Simulation summary

According to r2SCAN+rVV10, HfO2:Sr (3.12 cat%) in the monoclinic P21/c phase with compensating V_O on 1.56% of sites (stress-free, one quasi-random Hf31SrO63 cell) (remark: not checked against measurements) has a Hill-averaged bulk modulus of 184 GPa and a VRH shear modulus of 98 GPa. At the r2SCAN+rVV10 level, P21/c-phase HfO2 with 6.25% of the cation sites taken by Ta and 3.12% of the anion sites taken by N (stress-free, one quasi-random Hf30Ta2O62N2 cell) (remark: not checked against measurements) shows a Hill-averaged bulk modulus of 204 GPa and a VRH shear modulus of 105 GPa. According to DFT (PBEsol), polar orthorhombic (Pca21) ZrO2 with Lu on 12.5% of the cation sites and Ta on 12.5% of the cation sites (stress-free, one quasi-random Zr24Lu4Ta4O64 cell) (remark: not checked against measurements) has a Hill-averaged bulk modulus of 199 GPa and a VRH shear modulus of 100 GPa. At the r2SCAN+rVV10 level, Hf0.5Zr0.5O2:Sr (3.12 cat%) in the monoclinic P21/c phase with compensating V_O on 1.56% of sites (stress-free, one quasi-random Zr16Hf15SrO63 cell) (remark: not checked against measurements) shows a Hill-averaged bulk modulus of 175 GPa and a VRH shear modulus of 93 GPa.